[DFT (r2SCAN)] ZrRuAu2 [P4/mmm, #123], 99Ru Mössbauer spectroscopy: isomer shift against Ru metal (Ru) = -0.50 mm/s, quadrupole coupling (Ru) = -0.49 mm/s, field gradient Vzz (Ru) = -6.32 ×10²¹ V/m², field gradient's asymmetry (Ru) = 0.00
[DFT (r2SCAN)] La5Ir3 [P4/ncc, #130]: elastic constant (C11) = 84.0 GPa, elastic constant (C12) = 68.9 GPa, elastic constant (C13) = 46.2 GPa, elastic constant (C33) = 79.0 GPa, elastic constant (C44) = 14.9 GPa, elastic constant (C66) = 14.0 GPa
[DFT (r2SCAN)] AgB2S4O16 [P-1, #2]: magnetisation = 0.039 T
[r2SCAN shifted to the HSE06 gap+SOC] PbBeF4 [Pnma, #62]: refractive index at long wavelengths = 1.63, electronic permittivity = 2.67, refractive index at 589 nm = 1.65, birefringence at long wavelengths = 0.015, birefringence at 589 nm = 0.017, Abbe number = 44 [experimental value: PbBeF4 (phase not stated): refractive index 1.612 (at 589 nm, least principal value)]
[DFT (r2SCAN)] TaBe [Cmcm, #63]: energy of formation = -0.21 eV per atom
[r2SCAN+rVV10] PbEuTe2 [P4/mmm]: distance to the next valence band of its spin = 0.00 eV
[r2SCAN+U+rVV10] Rb2CrBr4Cl2 [Cmme, #67]: energy of formation = -1.44 eV per atom
[DFT (r2SCAN)] W3Pt11 [Amm2, #38]: reflectance (450 nm) = 61 %, reflectance (550 nm) = 62 %, reflectance (633 nm) = 61 %, reflectance (650 nm) = 61 %
[r2SCAN+U shifted to the HSE06 gap] MgFeF4 [P-1, #2]: onset of direct absorption at 1 per μm = 6.02 eV, calculated onset above band gap = 2.13 eV, onset of direct absorption at 10 per μm = 8.01 eV, direct absorption at 589 nm = 0.00 per μm, efficiency of an ideal solar cell 0.5 μm thick by direct absorption = 0.0 %
[r2SCAN+rVV10] C36H30I2P2Pd [P-1, #2]: hole mass (at 22° from the normal to the ac plane) = 32 m_e
[DFT (r2SCAN)] SrCuCrSe3 [Cmcm, #63]: mean Bader basin volume (Sr) = 18.7 Å³, mean Bader basin volume (Cu) = 13.0 Å³, mean Bader basin volume (Cr) = 11.4 Å³, mean Bader basin volume (Se) = 28.3 Å³
[DFT (r2SCAN)] Sr3Zn4Sn2 [C2/m, #12]: bulk modulus = 40 GPa
[DFT (r2SCAN)] Li2ZnSi [P6_3/mmc, #194]: colour CIELAB (L*) = 70, colour CIELAB (a*) = -3, colour CIELAB (b*) = -8, colour CIELAB (C*) = 9
[DFT (r2SCAN)] RaSrCuO3 [C2/m, #12]: energy of formation = -2.15 eV per atom
[DFT (r2SCAN)] Sc2Zn3Ge [Pmm2, #25]: states at the Fermi level per eV per atom of its element (Sc 3d) = 1.21, states at the Fermi level per eV per atom of its element (Zn 3d) = 0.018, states at the Fermi level per eV per atom of its element (Ge 4s) = 0.011, states at the Fermi level per eV per atom of its element (Ge 4p) = 0.19
[DFT (r2SCAN)] Ca4RuIn [C2/c, #15]: volume = 28.9 Å³ per atom
[r2SCAN+rVV10] C4H6ON2S2 [P-1]: mean electron mass = 2.30 electron masses
[r2SCAN+rVV10] C7H4CuN4O3 [P-1, #2]: mean Bader charge (Cu) = 1.31 e, mean Bader charge (C) = 0.74 e, mean Bader charge (O) = -1.22 e, mean Bader charge (N) = -1.35 e, mean Bader charge (H) = 0.64 e
[r2SCAN+rVV10] Tl2Cu2GeTe4 [Fmm2]: sunlight absorbed by an opaque piece = 58 %, daylight through a 10 nm film = 33 %, width of hyperbolic range = 0.00 eV, mean interband ε2 from 800 to 2500 nm = 8.6
[hybrid DFT (HSE06)] C6H8CdN10S2 [P2_1/c, #14]: calculated band gap = 5.36 eV
[DFT (r2SCAN)] SiO2 [Ia-3d, #230]: energy above hull = 14 meV/atom, cohesive energy = 6.46 eV/atom, density = 2.30 g/cm³ [experimental value: SiO2 (amorphous, fused quartz glass): density 2.2 g/cm³ (293 K); SiO2 (phase not stated): cohesive energy 6.43 eV per atom (heats of formation)]
[r2SCAN+rVV10] PdBiSb [P4/nmm, #129]: interband ε2 (3 eV) = 8.8, interband ε2 (5 eV) = 9.0
[DFT (r2SCAN)] TiCu4Zn3 [P4/mmm, #123]: interband ε2 (3 eV) = 22, interband ε2 (5 eV) = 8.2
[DFT (r2SCAN)] CaYPd4Sn2 [P-6m2]: width of hyperbolic range = 0.00 eV, mean interband ε2 from 800 to 2500 nm = 15
[DFT (r2SCAN)] L12 NbZn3 [Pm-3m, #221]: unscreened plasma energy of free electrons = 4.61 eV, lowest plasmon = 15.10 eV, sunlight absorbed by an opaque piece = 52 %, daylight through a 10 nm film = 40 %, mean interband ε2 from 800 to 2500 nm = 18
[DFT (r2SCAN)] La2AuZn3 [Fmmm, #69]: states at Fermi level with spin-orbit coupling = 0.77 per eV per atom
[r2SCAN+rVV10] WMoSe3S [P3m1, #156]: electrons per atom (filled shells, S 3p) = 4.3, band centre from the valence band top (filled shells, S 3p) = -4.38 eV
[DFT (r2SCAN)] Zr3Mn2Ag [P4/mmm]: volume = 19.3 Å³ per atom
[r2SCAN+U+rVV10] KTi2Br6 [C2/m, #12]: magnetisation = 0.12 T
[r2SCAN shifted to the HSE06 gap] K2AgAlH6 [I4/mmm, #139]: refractive index at 589 nm (across c) = 2.35, refractive index at 589 nm (along c) = 2.33
[r2SCAN+rVV10] FrTaCl6 [C2/c, #15]: mean Bader basin volume (Fr) = 39.7 Å³, mean Bader basin volume (Ta) = 10.7 Å³, mean Bader basin volume (Cl) = 30.2 Å³
[DFT (r2SCAN)] CsGd(SO4)2 [P-3]: electrons per atom (filled shells, Cs 5p) = 6.0, band centre from the valence band top (filled shells, Cs 5p) = -5.30 eV, electrons per atom (filled shells, Gd 5d) = 1.1, band centre from the valence band top (filled shells, Gd 5d) = -4.02 eV, electrons per atom (filled shells, Gd 4f) = 7.1, band centre from the valence band top (filled shells, Gd 4f) = -2.30 eV